First-principles data

When a C2/m TiO(20-1) contact on F-43m CdSe(110) is calculated with r2SCAN+rVV10 with HSE06 band edges (remark: this method failed a lab check: a barrier's change between two metals on one substrate), the Ec − EF at the interface is -0.372 eV and the EF − Ev at the interface is 1.76 eV.

When the TaB2/InGaAs2(110) contact is calculated with r2SCAN with HSE06 band edges (remark: this method failed a lab check: a barrier's change between two contacts on one III–V crystal; this method failed a lab check: a barrier's change between two nitrides or other such compounds on Si or Ge), the Ec − EF at the interface is -0.318 eV and the EF − Ev at the interface is 0.837 eV.

We ran r2SCAN+rVV10 with HSE06 band edges on a Fm-3m Pt(100) contact on P4/nmm SmSF(001) (remark: this method failed a lab check: a barrier's change between two metals on one substrate; 4f levels left out) and found that its Ec − EF at the interface is -0.0310 eV and its EF − Ev at the interface is 2.07 eV.

We ran r2SCAN+rVV10 with HSE06 band edges on the V(110)–Al2O3(01−12) (corundum type) interface and found that its Ec − EF at the interface is 3.52 eV.

We ran r2SCAN+rVV10 with HSE06 band edges on a Fd-3m TiW(110) [bcc (110)] contact on Fd-3m C(110) (remark: this method failed a lab check: a barrier's change between two metals on one substrate) and found that its Ec − EF at the interface is 4.25 eV and its EF − Ev at the interface is 1.05 eV.

When a P6_3/mmc Ti3Al(10-10) contact on P4_2/mnm MnF2(101) is calculated with r2SCAN+rVV10 with HSE06 band edges (remark: this method failed a lab check: a barrier's change between two metals on one substrate), the Ec − EF at the interface is 2.26 eV and the EF − Ev at the interface is 2.56 eV.

When a P-3m1 Ag2F(01-11) contact on C2/m Ga2O3(100), fit 2 is calculated with r2SCAN+rVV10 with HSE06 band edges (remark: this method failed a lab check: a barrier's change between two metals on one substrate), the Ec − EF at the interface is 0.685 eV and the EF − Ev at the interface is 3.48 eV.

When an I4/mcm Zr2Si(001) contact on Fm-3m CaO(100) is calculated with r2SCAN+rVV10 with HSE06 band edges (remark: this method failed a lab check: a barrier's change between two metals on one substrate), the Ec − EF at the interface is 0.552 eV and the EF − Ev at the interface is 4.76 eV.

We ran r2SCAN+rVV10 with HSE06 band edges on a P6/mmm YSi2(10-10) contact on Fm-3m NaCl(100) (remark: this method failed a lab check: a barrier's change between two metals on one substrate) and found that its Ec − EF at the interface is 3.17 eV and its EF − Ev at the interface is 3.51 eV.

We ran r2SCAN+rVV10 with HSE06 band edges on the TaS2/monolayer phosphorene junction (remark: this method failed a lab check: a barrier's change between two contacts, against spectra) and found that its Ec − EF at the interface is 1.36 eV and its EF − Ev at the interface is 0.160 eV.

When a Fm-3m Pd(100) contact on Cm AlGa3N4(010) [wurtzite (11-20)] is calculated with r2SCAN+rVV10 with HSE06 band edges (remark: this method failed a lab check: a barrier's change between two metals on one substrate), the Ec − EF at the interface is 1.91 eV and the EF − Ev at the interface is 1.82 eV.

When the Cr(110)–HfO2(001) (baddeleyite type) interface is calculated with r2SCAN+rVV10 with HSE06 band edges, the Ec − EF at the interface is 1.55 eV.

We ran r2SCAN+rVV10 with HSE06 band edges on a P6_3/mmc Ti2AlC(0001) contact on R-3c Al2O3(0001) (remark: this method failed a lab check: a barrier's change between two metals on one substrate) and found that its Ec − EF at the interface is 3.49 eV and its EF − Ev at the interface is 4.70 eV.

We ran r2SCAN+rVV10 with HSE06 band edges on a P6_3/mmc Ti3AlC2(0001) contact on Fm-3m CaS(100) (remark: this method failed a lab check: a barrier's change between two metals on one substrate) and found that its Ec − EF at the interface is 0.165 eV and its EF − Ev at the interface is 3.23 eV.

When a Cmcm V2B3(010) contact on Pnma SrHfO3(010) is calculated with r2SCAN+rVV10 with HSE06 band edges (remark: this method failed a lab check: a barrier's change between two metals on one substrate), the Ec − EF at the interface is 2.49 eV and the EF − Ev at the interface is 3.25 eV.

When a Cmcm YGe3(010) contact on F-43m BAs(110), fit 3 is calculated with r2SCAN+rVV10 with HSE06 band edges (remark: this method failed a lab check: a barrier's change between two metals on one substrate), the Ec − EF at the interface is 1.36 eV and the EF − Ev at the interface is 0.389 eV.

We ran r2SCAN+rVV10 with HSE06 band edges on a Cmcm TiSi2(010) contact on Pm-3m SrTiO3(100) (remark: this method failed a lab check: a barrier's change between two metals on one substrate) and found that its Ec − EF at the interface is 0.338 eV and its EF − Ev at the interface is 3.00 eV.

We ran r2SCAN+rVV10 with HSE06 band edges on a Pm-3m VTc(100) contact on P4_2/mnm TiO2(100) (remark: this method failed a lab check: a barrier's change between two metals on one substrate) and found that its Ec − EF at the interface is 0.482 eV and its EF − Ev at the interface is 2.89 eV.

We ran r2SCAN with hybrid band edges on amorphous Zr0.6Si0.4O2 on 4H-SiC (remark: a learned potential made the glass; this method failed a lab check: barrier for electrons) and found that its electron injection barrier is 1.02 eV.

We ran r2SCAN+rVV10 with HSE06 band edges on a Fm-3m Pb(110) contact on R-3c InF3(0001) (remark: this method failed a lab check: a barrier's change between two metals on one substrate) and found that its Ec − EF at the interface is 0.697 eV and its EF − Ev at the interface is 5.74 eV.

We ran r2SCAN+rVV10 with HSE06 band edges on a P4_2/mnm MoO2(100) contact on Pnma CaZrO3(001) (remark: this method failed a lab check: a barrier's change between two metals on one substrate) and found that its Ec − EF at the interface is 2.59 eV and its EF − Ev at the interface is 3.04 eV.

When the Cr3Si/BeTe(110) contact is calculated with r2SCAN with HSE06 band edges (remark: this method failed a lab check: a barrier's change between two contacts on one III–V crystal; this method failed a lab check: a barrier's change between two nitrides or other such compounds on Si or Ge), the Ec − EF at the interface is 2.01 eV and the EF − Ev at the interface is 0.396 eV.

We ran r2SCAN+rVV10 with HSE06 band edges on a P6_3/mmc PtSb(10-10) contact on Fm-3m KH(100) (remark: this method failed a lab check: a barrier's change between two metals on one substrate) and found that its Ec − EF at the interface is 2.85 eV and its EF − Ev at the interface is 1.65 eV.

When monolayer WSi2N4 on Ag(111) is calculated with r2SCAN+rVV10 with HSE06 band edges (remark: this method failed a lab check: a barrier's change between two contacts, against spectra), the Ec − EF at the interface is 0.591 eV and the EF − Ev at the interface is 2.10 eV.